{"compound": "BiSbTe₃", "system": "ultrathin sheet", "method": "PET-OMAD-S (machine-learned potential)", "lowest ω_opt(Γ) (< 0 if imaginary) [1/cm]": 40.58}